Simulation summary

With DFT-r2SCAN, we obtain for the (11-20) surface of GaAl4P2As3 in R3m (5.9 Å film) an E_surf of 0.94 J m⁻². Calculations on Se substituting for Br (4-fold site) in Br3 Cu2 Rb1 in Cmcm, No. 63 (1 in 12) with DFT-HSE06 yield a substitution energy E_sub of 1.07 eV. With DFT-r2SCAN, we obtain for Ag substituting for Mg in Mg4Pd3In in P4/mmm (1 in 16) a substitution energy E_sub of 0.69 eV. With SOGGA11, we obtain for Co7 Mo5 W1 in R3m, No. 160 a mean density of states in a window of roughly ±0.4 eV centred on E_F of 1.203 states/eV per atom, a spin polarisation in the vicinity of the Fermi level of -3.58 % and a largest single-site spin moment (m_max) of 0.710 Bohr magnetons. Calculations on Al3 As2 Ga3 P4 in P3m1, No. 156 with optB88-vdW yield a calculated widest DOS gap near the Fermi level E_F of 1.550 eV and a calculated E_LUMO − E_HOMO of 1.550 eV. With AM05, we obtain for a (001) thin film of Al1 Pt6 Y2 (about 12 Å thick (on the ordered crystal's own axes), with Cu for the outermost Pt) a work function φ of 3.78 eV. Calculations on InGa3PSb3 in P1 with PET-OMAD-S (machine-learned potential) (remark: without LO-TO splitting) yield a top zone-centre optical mode of 304 cm^-1. Calculations on a neutral Te-on-S antisite (site 2 of 5) in Mo3 S5 Te3 Zr1 in P3m1, No. 156 (36-atom cell) with rVV10 (remark: doubtful) yield a net spin magnetisation per cell of 1.886 Bohr magnetons. Calculations on a (001) film of Sc2GaSn3 (about 8 Å thick (on the ordered crystal's own axes), with Zn for the outermost Sn) with DFT-PBEsol yield a mean NN distance of 2.901 angstrom, an out-of-plane distance between the outermost atoms of 4.298 angstrom and a nearest-neighbor distance between a substituted site and the rest of the film of 2.890 angstrom. Calculations on Cu substituting for Co in Co1 Mo1 Ti1 V1 in P4mm, No. 99 (1 in 8) with DFT-PBEsol yield a substitution energy E_sub of 0.49 eV. Calculations on a (001)-oriented Ga1 Pd5 Pt6 surface in Immm, No. 71 (17.5 Å film) with mBEEF yield a mean density of states in a window of roughly ±0.2 eV centred on E_F of 1.274 states/eV per atom. Calculations on the (100) surface of InGa3N4 in I-42m (6.9 Å film) with HISS yield an ionization energy of 5.84 eV. Calculations on a neutral Au-site vacancy in Au3 In1 in Pm-3m, No. 221 (32-atom cell) with DFT-PBEsol yield a mean density of states in a window of roughly ±0.4 eV centred on E_F of 0.348 states/eV per atom. Calculations on a (100)-oriented Au4 In2 Sb1 Sn1 surface in I4/mmm, No. 139 (14.0 Å film) with DFT-HSE06 (remark: doubtful: it includes the strain energy of another functional's geometry) yield an E_surf of 0.43 J m⁻². With r²SCAN+rVV10, we obtain for the (110) surface of ZrIrGa2 in Cmcm (7.7 Å film) a mean density of states in a window of roughly ±0.2 eV centred on E_F of 0.466 states/eV per atom. With SOGGA, we obtain for a (100) thin film of Sn1 Te5 (about 11 Å thick) (remark: doubtful) a mean density of states in a window of roughly ±0.2 eV centred on E_F of 0.485 states/eV per atom. With DFT-PBEsol, we obtain for Rb3TlLa2In2O8 in C2/m an E_f of -1.99 eV per atom. With PET-OMAD-S (machine-learned potential), we obtain for P3 Pt1 Te4 Y8 in R-3m, No. 166 a K_0 of 73 GPa. With r²SCAN+D3(BJ), we obtain for a neutral Cu interstitial defect in In2 Se6 Zn3 in P3m1, No. 156 (33-atom cell) a maximum atomic displacement in the host lattice of 0.181 angstrom. Calculations on As2 O1 S2 in C2/m, No. 12 with r²SCAN+rVV10 yield a CBM effective mass of 0.47 m_e. With N12, we obtain for a neutral Au-site vacancy in Al1 Au1 in P4/nmm, No. 129 (32-atom cell, Al-rich) (remark: doubtful: it includes the strain energy of another functional's geometry) a formation enthalpy of 0.89 eV. With DFT-r2SCAN, we obtain for a neutral Ni-site vacancy in Co3 Fe4 Ni1 in R-3m, No. 166 (32-atom cell) a mean density of states in a window of roughly ±0.4 eV centred on E_F of 0.639 states/eV per atom, a spin polarisation in the vicinity of the Fermi level of -58.34 %, a net spin magnetisation per cell of 72.97 Bohr magnetons and a largest single-site spin moment (m_max) of 3.165 Bohr magnetons. Calculations on a neutral F-site vacancy in Cu1 F3 K1 in Pm-3m, No. 221 (40-atom cell) with rMS-RPBEl yield a mean density of states in a window of roughly ±0.4 eV centred on E_F of 0.327 states/eV per atom. Calculations on Pt9In2Bi in P4/mmm with HISS yield a mean density of states in a window of roughly ±0.4 eV centred on E_F of 0.355 states/eV per atom.